a-Si0.8Mg0.15B0.05O1.373N0.301 | r²SCAN+rVV10 (remark: a learned potential made the glass) | density 2.571 g/cm³ | Young's modulus 104.381 GPa | mean coordination of the cations 4.070 | mean bond length 1.711 Å | formation energy -2.545 eV/atom
amorphous 76.5HfO2-23.5Al2O3 (mol%) | r²SCAN+rVV10 (remark: a learned potential made the glass) | density 7.561 g/cm³ | Young's modulus 149.461 GPa | mean coordination of the cations 5.695 | mean bond length 2.015 Å | formation energy -3.547 eV/atom
amorphous 68.9HfO2-13La2O3-18.1SiO2 (mol%) | r²SCAN+rVV10 (remark: a learned potential made the glass) | density 7.541 g/cm³ | Young's modulus 112.877 GPa | mean coordination of the cations 6.106 | mean bond length 2.164 Å | formation energy -3.634 eV/atom
a-Ga26S74 | r²SCAN+rVV10 (remark: a learned potential made the glass) | density 2.80 g/cm³
amorphous 85.7SiO2-9.1Al2O3-5.1Y2O3 (mol%) | a learned potential | density 2.504 g/cm³ | number density 68.429 atoms/nm³ | mean coordination of the cations 4.207
a-Si0.63Al0.22La0.15O1.232N0.389 | r²SCAN+rVV10 (remark: a learned potential made the glass) | density 3.371 g/cm³ | Young's modulus 106.212 GPa | mean coordination of the cations 4.485 | mean bond length 1.907 Å | formation energy -2.646 eV/atom
amorphous Hf60Al20Zr20 oxide | r²SCAN+rVV10 (remark: a learned potential made the glass) | density 7.82 g/cm³
a-Si0.8Al0.2O1.707N0.129 | a learned potential | density 2.340 g/cm³ | number density 70.147 atoms/nm³ | mean coordination of the cations 4.015
Fe67Co18Nb8B7 metallic glass | r²SCAN (remark: a learned potential made the glass; some cells are partly ordered) | density 7.88 g/cm³
W75Al18Ta7 metallic glass | r²SCAN (remark: a learned potential made the glass; some cells are partly ordered) | density 15.9 g/cm³
amorphous 63.6Al2O3-23.4Ta2O5-13.1SiO2 (mol%) | a learned potential | density 4.389 g/cm³ | number density 78.198 atoms/nm³ | mean coordination of the cations 4.699
a-Si0.76La0.18Al0.06O0.595N0.857 | r²SCAN+rVV10 (remark: a learned potential made the glass) | density 3.663 g/cm³ | Young's modulus 132.981 GPa | mean coordination of the cations 4.528 | mean bond length 1.951 Å | formation energy -1.967 eV/atom
amorphous Ge24Sb15Se42Te19 | r²SCAN+rVV10 (remark: a learned potential made the glass) | density 4.952 g/cm³ | Young's modulus 20.554 GPa | mean coordination 2.668 | mean bond length 2.553 Å | formation energy -0.120 eV/atom
a-Hf0.59Al0.41O0.735N0.706 | r²SCAN+rVV10 (remark: a learned potential made the glass) | density 7.82 g/cm³
a-Sb22Ge20Se58 | r²SCAN+rVV10 (remark: a learned potential made the glass) | density 4.828 g/cm³ | Young's modulus 19.212 GPa | mean coordination 2.667 | mean bond length 2.527 Å | formation energy -0.172 eV/atom
a-Ga20Si16Ge14S50 | r²SCAN+rVV10 (remark: a learned potential made the glass) | density 3.13 g/cm³
a-Ge34As29Se37 | r²SCAN+rVV10 (remark: a learned potential made the glass) | density 4.70 g/cm³
amorphous 68.1In2O3-31.9ZnO (mol%) | r²SCAN+rVV10 (remark: a learned potential made the glass) | density 6.741 g/cm³ | Young's modulus 110.844 GPa | mean coordination of the cations 5.389 | mean bond length 2.139 Å | formation energy -1.743 eV/atom
amorphous Hf57Al43 oxynitride with 18% N | r²SCAN+rVV10 (remark: a learned potential made the glass) | density 7.362 g/cm³ | Young's modulus 157.643 GPa | mean coordination of the cations 5.401 | mean bond length 2.011 Å | formation energy -3.130 eV/atom
a-Ga26Ge25Se49 | r²SCAN+rVV10 (remark: a learned potential made the glass) | density 4.87 g/cm³
amorphous Sb38Te62 | r²SCAN+rVV10 (remark: a learned potential made the glass) | density 5.920 g/cm³ | Young's modulus 21.799 GPa | mean coordination 2.633 | mean bond length 2.904 Å | formation energy 0.002 eV/atom
a-Sb10Ge7Se83 | r²SCAN+rVV10 (remark: a learned potential made the glass) | density 4.478 g/cm³ | Young's modulus 13.931 GPa | mean coordination 2.253 | mean bond length 2.444 Å | formation energy -0.027 eV/atom
amorphous 61.4ZnO-20.5In2O3-18.1SiO2 (mol%) | r²SCAN+rVV10 (remark: a learned potential made the glass) | density 5.588 g/cm³ | Young's modulus 94.445 GPa | mean coordination of the cations 4.649 | mean bond length 2.010 Å | formation energy -1.910 eV/atom
amorphous 61.5HfO2-35.9TiO2-2.6Lu2O3 (mol%) | r²SCAN+rVV10 (remark: a learned potential made the glass) | density 7.667 g/cm³ | Young's modulus 133.901 GPa | mean coordination of the cations 6.198 | mean bond length 2.063 Å | formation energy -3.587 eV/atom